DFT results

With DFT (r2SCAN), we obtain for MnCoBe₄ in #216 an average volume per atom of 8.8 Å3/atom.
With DFT (r2SCAN), we obtain for strontium nitride (Sr₃N₂) in #71 a magnetization M of 0.00 μ_B/atom.
Calculations on KNi₆N₂ in #227 with r2SCAN+rVV10 yield a mass per unit volume of 5.94 g/cm³, a decomposition energy (negative if stable) of 207 meV/atom, an atomisation energy per atom of 4.32 eV atom⁻¹ and a density of states at the Fermi energy of 0.21 per eV per atom.
With DFT (r2SCAN), we obtain for Cs2BiCl6 in P-3m1 an average volume per atom of 32.7 Å3/atom.